First-principles data

Task: estimate the r2SCAN result for Sc3Ir2Cu (#65).
Answer: nearest neighbours (Sc–Ir) 2.78 Å and nearest neighbours (Sc–Cu) 2.79 Å

Q: What does r2SCAN give for Mg16TaAl12 (#217)?
A: The nearest neighbours (Al–Al) is 2.61 Å, the nearest neighbours (Mg–Al) is 2.89 Å, the nearest neighbours (Mg–Mg) is 3.02 Å and the nearest neighbours (Mg–Ta) is 3.08 Å.

Task: estimate the r2SCAN result for EuNi2 (#227).
Answer: nearest neighbours (Ni–Ni) 2.55 Å and nearest neighbours (Eu–Ni) 2.99 Å

Q: What does r2SCAN give for NaV3O6(SO4)2 (#155)?
A: The nearest neighbours (S–O) is 1.42 Å, the nearest neighbours (V–O) is 1.64 Å and the nearest neighbours (Na–O) is 2.82 Å.

Task: estimate the r²SCAN+rVV10 result for TlPbDyBr6 (#163).
Answer: nearest neighbours (Dy–Br) 2.79 Å, nearest neighbours (Pb–Br) 3.02 Å and nearest neighbours (Tl–Br) 3.27 Å

Q: What does r²SCAN+rVV10 give for K4La3PrSe8 (#166)?
A: The nearest neighbours (Pr–Se) is 3.00 Å, the nearest neighbours (La–Se) is 3.02 Å and the nearest neighbours (K–Se) is 3.32 Å.

Task: estimate the r2SCAN result for YScNi2Al (#44).
Answer: nearest neighbours (Ni–Ni) 2.44 Å, nearest neighbours (Ni–Al) 2.49 Å, nearest neighbours (Sc–Ni) 2.76 Å and nearest neighbours (Y–Ni) 2.77 Å

Task: estimate the r2SCAN result for Fe2TiGa (#123).
Answer: nearest neighbours (Fe–Ga) 2.57 Å and nearest neighbours (Fe–Ti) 2.57 Å